Mn2Pd4AlSn (space group R-3m, rhombohedral); r2SCAN meta-GGA; smallest principal plasma frequency 5.45 eV; plasma frequency maximized over polarization directions 5.97 eV; plasma frequency for light polarized along a 5.97 eV; ħω_p,b 5.97 eV; plasma frequency along the c axis 5.45 eV; √⟨v_F²⟩ 7.69 10⁵ m/s
NdMo6Se8 (space group R-3); GGA-PBEsol; smallest principal plasma frequency 1.18 eV; plasma frequency maximized over polarization directions 1.85 eV; √⟨v_F²⟩ 1.89 10⁵ m/s; electron mean free path–resistivity product λρ_0 47.4 10⁻¹⁶ Ω m²; resistivity–mean free path product along the most favorable axis 27.4 10⁻¹⁶ Ω m²; ρ × λ (worst-case axis) 74.4 10⁻¹⁶ Ω m²
YAgIn2 (space group I4/mmm, tetragonal); r2SCAN meta-GGA; smallest principal plasma frequency 3.56 eV; plasma frequency maximized over polarization directions 5.20 eV; plasma frequency for light polarized along a 5.20 eV; ħω_p,b 5.20 eV; plasma frequency along the c axis 3.56 eV; √⟨v_F²⟩ 8.21 10⁵ m/s